Crystal & Symmetry & Case & Method & Remark & Result \\
\hline
orthorhombic VO2 & Pbca, No. 61 & - & r2SCAN+U & - & rms displacement along one axis at 298 K (V) 0.058 Å; rms displacement along one axis at 298 K (O) 0.073 Å \\
monoclinic Tl4O3 & P21/m, No. 11 & - & HSE06 + spin-orbit coupling & - & undoped conductivity over relaxation time (600 K) 6.1e-05 ×10¹⁸ per Ω m s; undoped conductivity over relaxation time (900 K) 0.0058 ×10¹⁸ per Ω m s \\
ζ-Mn2N & - & - & DFT-r2SCAN & - & highest phonon frequency 578 cm-1; mean phonon frequency 278 cm-1; Debye temperature of the mean phonon frequency 534 K; widest phonon gap 61 cm-1; zero point energy 51.8 meV/atom; isochoric specific heat at 298 K 0.510 J/(g K) \\
Sr4BiNTe & I4mm & at 600 K & r2SCAN+rVV10 & - & median free path (heat carriers) 9.2 nm; median speed (heat carriers) 1.9 km/s; median lifetime (heat carriers) 4.6 ps \\
tetragonal TbBi2O4I & P4/mmm, No. 123 & - & DFT-r2SCAN & - & electron Frohlich coupling 1.23; electron polaron binding 51 meV; electron polaron mass 0.29 m_e; mean longitudinal polar phonon 41 meV \\
tetragonal BaNd2PdO5 & P4/mbm, No. 127 & at 300 K & DFT-r2SCAN & - & lattice thermal conductivity (a) 3.0 W/(m K); lattice thermal conductivity (b) 3.0 W/(m K); lattice thermal conductivity (c) 3.2 W/(m K) \\
Mg3TeO6 & R-3 & holes & r2SCAN + spin-orbit coupling & The holes are so heavy that they may hop rather than move in bands, which the calculation assumes & Seebeck coefficient at 600 K (doping 1e+18 per cm³) 824 μV/K; Seebeck coefficient at 600 K (doping 1e+19 per cm³) 626 μV/K; Seebeck coefficient at 600 K (doping 1e+20 per cm³) 427 μV/K; Seebeck coefficient at 600 K (doping 1e+21 per cm³) 227 μV/K \\
MoB-type WB & - & at 300 K & DFT-r2SCAN & - & cubic forces at classical thermal displacements percent of harmonic 11; four phonon percent of heat carrying phonons scattering 3; tunnelling percent of conductivity 1 \\
monoclinic Ag2Mn2GeS6 & C2/m, No. 12 & - & DFT-r2SCAN & - & rms displacement at 298 K (Ge, a) 0.105 Å; rms displacement at 298 K (Ge, b) 0.085 Å; rms displacement at 298 K (Ge, c) 0.106 Å; rms displacement at 298 K (S, a) 0.100 Å; rms displacement at 298 K (S, b) 0.093 Å; rms displacement at 298 K (S, c) 0.102 Å \\
hexagonal LaPd2Ga3 & P6/mmm, No. 191 & - & DFT-r2SCAN & - & resistivity at 300 K (a) 19 μΩ cm; resistivity at 300 K (c) 19 μΩ cm \\
monoclinic Ag2HgSnTe2Se2 & C2, No. 5 & - & r2SCAN + spin-orbit coupling & The undoped crystal's own electrons and holes change the coefficient by 10 μV/K or more up to 10¹⁹ per cm³ at 300 K, up to 10¹⁹ at 600 K and up to 10²⁰ at 900 K, and the second set's often at heavier doping and lower temperature too. Those values, of which some even have their sign reversed, hang on the gap, and on giving electrons and holes the same relaxation time. r2SCAN usually makes a gap too narrow. HSE06 gives these bands a gap of 0.32 eV & undoped conductivity over relaxation time (best conducting, 300 K) 0.30 ×10¹⁸ per Ω m s; undoped conductivity over relaxation time (best conducting, 600 K) 1.2 ×10¹⁸ per Ω m s; undoped conductivity over relaxation time (best conducting, 900 K) 2.7 ×10¹⁸ per Ω m s; undoped conductivity over relaxation time (second, 300 K) 0.29 ×10¹⁸ per Ω m s; undoped conductivity over relaxation time (second, 600 K) 1.2 ×10¹⁸ per Ω m s; undoped conductivity over relaxation time (second, 900 K) 2.5 ×10¹⁸ per Ω m s \\
Zn2GeSiN4 & I-4 & holes & HSE06 + spin-orbit coupling & - & Seebeck coefficient at 600 K (doping 1e+18 per cm³) 829 μV/K; Seebeck coefficient at 600 K (doping 1e+19 per cm³) 631 μV/K; Seebeck coefficient at 600 K (doping 1e+20 per cm³) 433 μV/K; Seebeck coefficient at 600 K (doping 1e+21 per cm³) 238 μV/K \\
Ba2WS5 & I4mm & - & r2SCAN+rVV10 & - & vibrational free energy (50 K) 32 meV/atom; vibrational free energy (100 K) 27 meV/atom; vibrational free energy (200 K) 5 meV/atom; vibrational free energy (298 K) -27 meV/atom; vibrational free energy (600 K) -169 meV/atom; vibrational free energy (1000 K) -415 meV/atom \\
Ag3CrF7 & Cm & - & r2SCAN+U & - & mean phonon frequency 224 cm-1; Debye temperature of the mean phonon frequency 430 K; widest phonon gap 31 cm-1; zero point energy 41.6 meV/atom; isochoric specific heat at 298 K 0.476 J/(g K) \\
Sr2Al2GeO7 & P21 & holes & HSE06 + spin-orbit coupling & The holes are so heavy that they may hop rather than move in bands, which the calculation assumes & Seebeck coefficient at 300 K (doping 1e+18 per cm³) 716 μV/K; Seebeck coefficient at 300 K (doping 1e+19 per cm³) 518 μV/K; Seebeck coefficient at 300 K (doping 1e+20 per cm³) 322 μV/K; Seebeck coefficient at 300 K (doping 1e+21 per cm³) 139 μV/K \\
monoclinic ZrTe3 & P21/m, No. 11 & - & r2SCAN + spin-orbit coupling & The undoped crystal's own electrons and holes change the coefficient by 10 μV/K or more up to 10²¹ per cm³ at 300 K, up to 10²¹ at 600 K and up to 10²¹ at 900 K, and the second set's often at heavier doping and lower temperature too. Those values, of which some even have their sign reversed, hang on the overlap, and on giving electrons and holes the same relaxation time. r2SCAN can close a real gap. HSE06 gives these bands no gap & undoped carriers of each sign (300 K) 1.1e+21 per cm³; undoped carriers of each sign (600 K) 1.2e+21 per cm³; undoped carriers of each sign (900 K) 1.2e+21 per cm³ \\